DFT results

According to PBEsol, NiRuSi2 (P2_1) (remark: doubtful) has a Voigt–Reuss–Hill shear modulus of 106.1 GPa, a VRH-averaged elastic modulus E of 276.3 GPa and a VRH Poisson's ratio of 0.302.